| Formula | System | Functional | Remark | Initial-state O 1s binding-energy shift (relative to its element's mean in the defect-free film) [eV] | Initial-state O 1s binding-energy shift (relative to the same atom without the defect) [eV] |
|---|---|---|---|---|---|
| amorphous InGaZnO4 of low density (5.24 g/cm³) | O atom (bonded to 2 Ga and 2 Zn; 3.80 Å from the defect) at an O vacancy (charge 0; the missing O was bonded to 2 In and 2 Zn; nearest metals In at 1.7 Å, Zn at 1.9 Å, In at 2.1 Å, Zn at 2.1 Å and Ga at 3.4 Å) | DFT-r2SCAN | not checked against measurements; a learned potential made the glass; with the core hole its sign may differ | 0.76 | 0.06 |